Computed values

At the DFT-r2SCAN level, α-CW2 [P-3m1] shows a Debye characteristic temperature from elastic data of 450.2 K. When CW2 (phase not stated) is measured, the Debye temperature is 330 K. At the DFT-r2SCAN level, monoclinic platinum palladium silicide (PtPdSi2) [P21/m] (+2.4% biaxial strain parallel to (010)) shows an a-axis length of 5.713 Å, a unit-cell parameter b of 3.456 Å, a lattice constant c of 6.169 Å, a volumetric mass density of 9.753 g/cm3, a mean nearest-neighbour (NN) spacing of 2.446 Å and a minimum first-shell coordination distance d_min of Pd of 2.446 Å.